DFT results

the aqueous cleavage of the Ta-O bond of TaO(OH)2-OTaO(OH)2 (a cluster model of Ta2O5) by H2SO4 (3 further explicit waters, etchant at 1 mol/L, its parts already together, an alternative to the lowest path found, a path on which the metal first binds the new group) was studied in r²SCAN-D4/SMD//B3LYP-D4 (remark: this method missed its lab check; the metal has fewer neighbors than in many solids, so may react far more easily than its film; the metal may hold too few waters; ωB97M-V's barriers on metals are below measured ones; forms with a further bridge, which can be much lower, were left out), where its effective activation Gibbs energy at 25 °C (maximum rise above the lowest preceding minimum, reactants included) equals 57.0 kJ mol⁻¹.